Calculated properties

Compound, Symmetry, System, Functional, Remark, Density of states within about 0.4 eV of the Fermi energy [states/eV per atom]
iron silicide (FeSi), Pm-3m, "Ag at the Fe position (Ag_Fe), 12.5% Ag-doped", optPBE-vdW, doubtful, 0.633